Simulation summary

GeSi3 (space group Fmm2), +1% uniaxial strain along [100] | r2SCAN | first-shell Ge bond distance (max.): 2.430 Å | average Poisson strain: -0.200 %